Calculated properties

Compound  Case  Functional  Remark  Result
H-passivated Ge(111) slab, one H per top Ge atom, with 4.8 HCl per square nanometre adsorbed on it  cell area 1.25 nm²  r²SCAN+rVV10  a rebuilt layer, which a real surface needn't reach; from a provisional projection  mean ICOHP per Cl–Ge bond, added Cl with 1 Ge neighbours -5.96 eV; mean ICOBI per Cl–Ge bond, added Cl with 1 Ge neighbors 0.84
ZrSSe (S-Zr-Se from the bottom) on ZrSe2 bilayer as its top layer slides from the AbC AcB into the AbC BaC stacking  stacking written from the bottom layer up, anion sites capitalized, lattice mismatch fully accommodated by strain  r²SCAN+rVV10  not checked against measurements  a 3.761 angstrom; ZrSe2 layer biaxial strain -0.80 %; in-plane biaxial strain of the ZrSSe (S-Zr-Se, bottom to top) layer 0.75 %; magnitude of ΔV across a lone ZrSSe layer on this lattice 0.086 V; shift in the vacuum electrostatic potential step, Δ(V_above − V_below) -63.4 mV; switchable vertical polarization in 2D (half the absolute difference in areal dipole density between the two states) 0.281 pC/m
(0001) face of beta-Si3N4 carrying 6.0 NH2 and 6.0 NH groups per square nanometer  etch step (*N)2(*NH)Si(OCH3) + HF(g) + H2O(g) → (*N)2SiF(OCH3)···*NH2 + H2O(g) (HF adding across the Si-N back bond (to *NH), with H2O as the proton's relay), in-plane cell area of 1.50 nm²  rev-vdW-DF2//r²SCAN+rVV10  not checked against measurements  co-adsorption energy of the two reactant molecules (negative if bound) -1.33 eV
non-crystalline Al2SiO5  reaction Si-O + H2 → Si-H + H-O of one molecule with one Si-O bond, molecule placed beside a representative 1.62 Å Si–O bond prior to reaction, attacked Si with 5 O neighbours, leaving O with 1 Si and 2 Al at 93°, 132° to the bond  r²SCAN+rVV10  a learned potential made the glass  Bader charge on the attacked Si atom 3.24 e; AIM charge on the departing oxygen atom -1.65 e; net Bader charge on the reacting molecule's attacking H -0.02 e; Bader charge on the transferred H atom 0.02 e